PBEsol predicts that MoPt2-type WPt2 (remark: not checked against measurements) has a ρ₀λ product along a (constant mean free path approximation) of 4.97 ×10⁻¹⁶ Ω m², a product of bulk resistivity and electron mean free path for current along b, with constant mean free path of 11.4 ×10⁻¹⁶ Ω m², a resistivity–mean free path product for transport along c, constant-λ approximation of 18.3 ×10⁻¹⁶ Ω m² and a ρλ averaged over directions at constant λ of 8.73 ×10⁻¹⁶ Ω m².
RPBE gives orthorhombic molybdenum cobalt boride (MoCo2B4) [Immm, No. 71] (remark: not checked against measurements) a ρ₀λ product along a (constant mean free path approximation) of 14.2 ×10⁻¹⁶ Ω m², a product of bulk resistivity and electron mean free path for current along b, with constant mean free path of 11.8 ×10⁻¹⁶ Ω m², a resistivity–mean free path product for transport along c, constant-λ approximation of 21.9 ×10⁻¹⁶ Ω m² and a ρλ averaged over directions at constant λ of 14.9 ×10⁻¹⁶ Ω m².